Formula & Symmetry & Theory & Result \\
\hline
cubic Be$_{32}$Co$_{4}$Fe$_{11}$Hf & F-43m & r2SCAN & cell volume per atom 9 Å3/atom \\
monoclinic MoSn$_{3}$O$_{6}$ & P2$_{1}$/c & r²SCAN+rVV10 & E$_{form}$ -1.8 eV per atom \\
monoclinic MnBiF$_{6}$ & P2$_{1}$/c & r²SCAN+U+rVV10 & E$_{form}$ -2.7 eV per atom \\
monoclinic Mg$_{2}$Si$_{3}$Te$_{6}$S$_{2}$ & C2 & HSE06 & calculated smallest valence-to-conduction band separation at the same k-point 2.35 eV; calculated fundamental gap including spin–orbit effects 2.25 eV \\
tetragonal In$_{2}$CdGeAs$_{4}$(101) surface & P-42m & r²SCAN+rVV10 & surface energy 0.7 J m-2 \\
monoclinic ScCaCF & C2/m & r2SCAN & cell volume per atom 15 Å3/atom \\
orthorhombic RuNi$_{2}$Mg$_{2}$Li$_{3}$O$_{8}$ & Cmm2 & r²SCANh & E$_{form}$ -2.0 eV per atom \\
orthorhombic SnFeNiMgSe$_{4}$ & Pmmm & r²SCAN+rVV10 & cell volume per atom 22 Å3/atom \\
orthorhombic Mn$_{4}$MgGe$_{3}$ & Pnma & r2SCAN & cell volume per atom 16 Å3/atom \\
BaMgWO5 & P-1 & r2SCAN & E$_{form}$ -2.8 eV per atom \\
tetragonal AlLi$_{2}$BO$_{4}$ & I-4 & HSE06 & calculated band gap 8.0 eV \\
SrRu2Te5 & Pmn21 & r2SCAN & density 6.36 g cm⁻³; ΔE vs. competing phases 317 meV per atom; atomisation energy per atom 3.71 eV per atom; DOS(E$_{F}$) 0.60 per eV per atom \\